DFT results

inverse spinel cadmium indate (space group Imma, no. 74), (001) in-plane biaxial strain of -0.75%; PBEsol; longest center-to-vertex distance in the Cd coordination polyhedron: 2.334 Å; strain perpendicular to the (001) plane: 1.005 %
MnCdS2 (space group Cm, no. 8), +0.8% [100] uniaxial strain; PBEsol; longest center-to-vertex distance in the Cd coordination polyhedron: 2.541 Å; avg. transverse strain ε_T: -0.299 %